First-principles data

DFT-r2SCAN gives an O atom (bonded to 3 In; 3.89 Å from the defect) at interstitial H (charge +1; as a hydroxyl; nearest metals In at 2.4 Å, In at 2.6 Å, Ga at 2.6 Å, Ga at 2.6 Å and Zn at 2.7 Å) in a-In–Ga–Zn–O with cation ratio In:Ga:Zn = 3:2:1 (remark: not checked against measurements; a learned potential made the glass; without the cell's charged background, about 0.2 eV higher per unit of positive charge; with the core hole its sign may differ) an initial-state ΔBE(O 1s) vs. the O mean in the defect-free film of -0.52 eV and an initial-state oxygen 1s core-electron binding energy minus that of the same atom without the defect of 0.14 eV. HSE06 + Boltzmann transport with a constant mean free path gives HfPdSi (Pnma) (r2SCAN-optimized geometry with lattice parameters b < a < c) (remark: not checked against measurements; its Fermi surface is small, so slight doping could change this greatly) a Δρ<sub>⊥</sub>/ρ<sub>0</sub> (orbital, averaged over three axes, Bλ = 100 T·nm) of 6.8 %, a Δρ<sub>⊥</sub>/ρ<sub>0</sub> (orbital, averaged over three axes, Bλ = 1000 T·nm) of 210 %, a three-axis-averaged longitudinal orbital magnetoresistance at Bλ = 100 T·nm of 1.2 % and a three-axis-averaged longitudinal orbital magnetoresistance at Bλ = 1000 T·nm of 15 %. DFT-HSE06 predicts that the C self-interstitial in 4H-carborundum (4H polytype, charge +1, spin 1/2, about C1 symmetry, nucleus: C with 1 C at 1.31 Å and 2 Si at 1.83 to 1.84 Å, part of the defect, 1.31 Å from the atom with the most spin) has an A<sub>iso</sub>(¹³C) of 3.14 MHz, a ¹³C anisotropic hyperfine parameter b (A∥ = a + 2b) of 30.4 MHz, a site spin magnetisation (Voronoi-cell integration) of 0.249 electrons, a s-orbital spin population in the atom's PAW sphere of 0.005 electrons and a N<sub>p</sub>↑ − N<sub>p</sub>↓ in the atom's PAW sphere of 0.130 electrons. HSE06+rVV10 on r2SCAN+rVV10 geometries predicts that isolated Pd atom on substrate-free 1T-PtSe<sub>2</sub> single layer with a cross-layer Se vacancy pair on nearest-neighbour top and bottom sites (adsorption minimum, periodically repeated 46-atom sheet) has a HOMO energy relative to the vacuum level on the atom's side of -5.69 eV and a lowest unoccupied eigenvalue aligned to the electrostatic vacuum potential on the atom's side of -4.52 eV. r2SCAN+rVV10 predicts that a free-standing (100) film of 16 cation layers cut from tetragonal (P42/nmc) HfO2 (indexed on a 3.6 × 3.6 × 5.2 Å cell, bare) (remark: not checked against measurements) has a vertical distance from cation layer 1 to cation layer 2, counted from the surface and averaged over the upper and lower faces of 1.188 angstrom, a vertical distance from cation layer 2 to cation layer 3, counted from the surface and averaged over the upper and lower faces of 2.401 angstrom, a vertical distance from cation layer 3 to cation layer 4, counted from the surface and averaged over the upper and lower faces of 1.422 angstrom, a vertical distance from cation layer 4 to cation layer 5, counted from the surface and averaged over the upper and lower faces of 2.093 angstrom, a vertical distance from cation layer 5 to cation layer 6, counted from the surface and averaged over the upper and lower faces of 1.600 angstrom and a vertical distance from cation layer 6 to cation layer 7, counted from the surface and averaged over the upper and lower faces of 1.921 angstrom. RPBE//rev-vdW-DF2 predicts that the reaction Ru(cymene)(chd)(g) + 32 O3(g) → Ru(s) + 16 CO2(g) + 11 H2(g) + 32 O2(g) (chd: 1,3-cyclohexadiene, cymene: p-cymene) (remark: this method missed its lab check, putting depositions too far uphill) has a reaction energy (electronic) of -108.95 eV, a reaction free energy at 200 °C with each gas at 1 bar of -127.34 eV, a reaction free energy at 300 °C with each gas at 1 bar of -130.87 eV and a reaction free energy at 400 °C with each gas at 1 bar of -134.36 eV. DFT-PBEsol predicts that wurtzite Al0.67Sc0.33N with La on 16.7% of the cation sites ((0001) film at -2% biaxial strain, one quasi-random Al24Sc16La8N48 cell, single domain) (remark: not checked against measurements) has a C<sub>11</sub> of 191 GPa, a C<sub>12</sub> of 134 GPa, a C<sub>13</sub> of 113 GPa, a C<sub>33</sub> of 194 GPa and a C<sub>44</sub> of 46 GPa. HISS gives fluorine substituting for oxygen in amorphous InGaZnO<sub>4</sub> (parent site O, CN = 3: Ga 1.82 Å, In 2.10 Å, In 2.11 Å, Fermi level: CBM, references: ½F<sub>2</sub>, ½O<sub>2</sub>) (remark: a learned potential made the glass; not checked against measurements; one site in one model; includes a lasting rearrangement of the glass) a defect formation energy, q = -1 of 0.51 eV. HSE06 on r2SCAN geometries predicts that an In atom (bonded to 5 O; to 6 O without the defect; 2.76 Å from the defect) at an O vacancy holding one H (charge +1; as H on metal; the missing O was bonded to 2 In and 1 Ga; nearest metals Ga at 1.7 Å, In at 2.1 Å, In at 2.8 Å, Ga at 3.1 Å and Ga at 3.2 Å) in amorphous In-Ga-O with In:Ga = 1:1 (remark: such values missed their lab check, which had only other elements; a learned potential made the glass) has a ¹¹⁵In NQCC (C_Q) of 340 MHz. ωB97X-D3(BJ) predicts that gaseous Mo((CH3)3CNH)((CH3)3CN)(N(CH3)2)2(NH2) has a dipole moment of 2.23 D. transition-state theory on r2SCAN+rVV10 gives the reaction Al-O + H2O → Al-OH + H-O of one molecule with one Al-O bond in amorphous phase of Al<sub>3</sub>O<sub>3</sub>N (one representative 1.72 Å bond, attacked Al coordinated by 3 O and 1 N, leaving O by 3 Al at 109° and 144° to that bond) (remark: not checked against measurements; a learned potential made the glass; other bonds change too; the search is unsure in glasses with a metal; includes the molecule's move from another atom, where it may react more easily; rough, as the saddle's unstable mode wasn't resolved; the attacked bond doesn't fully break; no tunnelling or back reaction) a log₁₀ of the elementary-step rate constant in s⁻¹ once the molecule has reached the bond, at 400 °C of 11.5 and a log₁₀ of the elementary-step rate constant in s⁻¹ once the molecule has reached the bond, at 900 °C of 12.3. r2SCAN+SOC + Boltzmann transport with a constant mean free path predicts that BaCuN (C2/c) (r2SCAN structure, axes b < c < a) (remark: not checked against measurements; its Fermi surface is small, so slight doping could change this greatly; it has a gap, or nearly one, in some functional, so may be no metal) has a Δρ<sub>⊥</sub>/ρ<sub>0</sub> (orbital, averaged over three axes, Bλ = 100 T·nm) of 4.8 %, a Δρ<sub>⊥</sub>/ρ<sub>0</sub> (orbital, averaged over three axes, Bλ = 1000 T·nm) of 210 %, a three-axis-averaged longitudinal orbital magnetoresistance at Bλ = 100 T·nm of 1.1 % and a three-axis-averaged longitudinal orbital magnetoresistance at Bλ = 1000 T·nm of 9.6 %. DFT-HSE06 predicts that SrHgPb (P6<sub>3</sub>mc) (geometry optimized at the r²SCAN level) has a (ρ₀λ)_a, constant mean free path of 87.7 ×10⁻¹⁶ Ω m², a ρ₀λ product along c (constant mean free path approximation) of 109 ×10⁻¹⁶ Ω m² and a ratio λ/⟨σ⟩ of mean free path to direction-averaged conductivity (constant λ) of 93.7 ×10⁻¹⁶ Ω m². RPBE//r2SCAN+rVV10 predicts that the reaction Zr(hfac)* + 3 F* → Zr vacancy + ZrF3(hfac)(g) at a top Zr atom (originally bonded to already come out onto the surface, 6.4 Å from its site, and has 6 F) on m-ZrO<sub>2</sub>(-111) fluorinated to 18.0 F per nm² (1.33 nm² supercell with the surface rebuilt) (remark: not checked against measurements; the surface has many rebuilt forms, and lower ones may exist; the surface is metastable, as it has a lower form) has an energy required for desorption of the etch product of -0.09 eV. DFT-r2SCAN predicts that an O atom (bonded to 2 In, 1 Ga and 1 Zn; 2.92 Å from the defect) at interstitial H (charge -1; as a hydroxyl; nearest metals Zn at 2.4 Å, In at 2.5 Å, In at 2.5 Å, In at 2.6 Å and In at 2.9 Å) in a-In–Ga–Zn–O with cation ratio In:Ga:Zn = 2:3:1 (remark: such values missed their lab check; a learned potential made the glass; metals trap two of the electrons, and in HSE06 such forms are almost never as stable as charge +1; includes a lasting rearrangement of the glass) has a ¹⁷O quadrupolar coupling constant C_Q of 1.84 MHz and a quadrupolar asymmetry parameter η<sub>Q</sub> of 0.72. rev-vdW-DF2//r2SCAN+rVV10 gives SiMe3Cl adsorbed on α-cristobalite SiO2(101) with 2.4 OSiMe3 and 2.4 OH per nm² (molecular adsorption, coverage 0.61 nm⁻²) (remark: not checked against measurements; one of several forms of this termination) an E<sub>ads</sub> (negative for stable adsorption) of -0.36 eV. DFT-PBEsol predicts that the perovskite modification of LaScO<sub>3</sub> ((111) epitaxial film at a biaxial misfit strain of -2%, P21/c phase, pseudocubic axes chosen so that a ≤ b ≤ c) (remark: the same calculation in r2SCAN+rVV10 missed its lab check; r2SCAN+rVV10 missed a lab check of how strain shifts anatase's soft mode) has an a-axis soft-mode frequency of 145 cm-1, a wavenumber of the soft transverse optical phonon polarised along b of 168 cm-1, a polar soft-mode frequency ω<sub>SM</sub> along c of 168 cm-1, a soft-mode fraction of the ionic dielectric constant along a of 0.55, a fraction of the b-axis ionic permittivity due to the soft mode of 0.25 and a relative contribution of the soft mode to the lattice dielectric constant along c of 0.25. DFT (LDA) gives an anatase TiO<sub>2</sub> supercell of 8 formula units with 2 Ti replaced by In and 2 Li added interstitially (energetically preferred among sampled configurations, mechanically free, P1 structure, axes a ≤ b of the anatase parent cell) (remark: not checked against measurements; includes local shifts around the defects) a mean polar displacement Δ_Ti along a of 0.002 angstrom, a mean Ti polar displacement ⟨u<sub>b</sub>⟩ of 0.003 angstrom, a mean Ti polar displacement along the c axis of 0.023 angstrom and an ionic polarisation using formal charges of 6.6 μC/cm2. DFT-HSE06 predicts that a defect pair of an O monovacancy and an O monovacancy in hafnon (hafnium(IV) silicate) (charge +1, spin 1/2, about C2v symmetry, nucleus: Si with 2 O at 1.66 Å, with the most spin) (remark: the isotropic part lacks core polarization) has a Fermi-contact hyperfine coupling a for silicon-29 of 54.7 MHz and an anisotropic HF interaction constant b for ²⁹Si (defined by A∥ = a + 2b) of -38.9 MHz. PBEsol + non-self-consistent spin-orbit coupling on rescaled r2SCAN geometries gives a freestanding (111) thin film (t = 0.78 nm) of ruthenium monoaluminide (RuAl) (Pm-3m) (9 atomic layers thick, Al-terminated top and bottom, current in the [1-21] direction at 300 K) (remark: not checked against measurements) a width-normalized ballistic conductance of 5.25 G₀/nm, an area-specific ballistic conductance G<sub>bal</sub>/A of 0.526 ×10¹⁵ S/m², a ratio of ballistic conductance per cross-sectional area to that of the bulk of 0.392 and a σ/σ<sub>bulk</sub> in the constant relaxation time approximation with τ = τ<sub>bulk</sub> of 0.190. scalar-relativistic Hartree-Fock predicts that the Mo–Au pair (neutral atoms, isolated) (lowest electronic state found, classical scattering, repulsive part of the potential, vs. center-of-mass energy) (remark: not checked against measurements) has a diffusion cross section at 100 eV of 5.30 Å², a diffusion cross section at 300 eV of 3.43 Å², a diffusion cross section at 1000 eV of 2.02 Å² and a diffusion cross section at 3000 eV of 1.13 Å². r2SCAN+rVV10 gives pseudomorphic Cu on Nb(110) (1 monolayer) an electronic work function (EWF) of 3.84 eV, a closest film–substrate contact to Nb, first film layer of 2.59 angstrom, a mean Bader charge per first-layer atom of -0.34 e, a magnitude of the Hirshfeld spin population N↑ − N↓ per atom in the top layer of 0.00 μB and a top-layer d-band centroid relative to the Fermi energy of -2.75 eV. HSE06-D3(BJ)//r2SCAN+rVV10 predicts that bis(cyclopentadienyl)cobalt adsorbed on Cu2O(100) with 5.6 bridging OH per nm² (a model of copper's native oxide) (1.43 nm² cell) (remark: not checked against measurements) has an E<sub>ads</sub> of the molecule (negative = bound) of -0.83 eV. DFT (LDA) predicts that polar orthorhombic (Pca21) ZrO2 with Al on 6.25% of the cation sites, Y on 6.25% of the cation sites and compensating vacancies on 3.12% of the O sites (stress-free, one quasi-random Zr28Al2Y2O62 cell) (remark: not checked against measurements; a more distorted form of the stress-free polar phase is lower) has a bulk modulus K (VRH) of 200 GPa and a polycrystalline shear modulus in the Hill approximation of 87 GPa.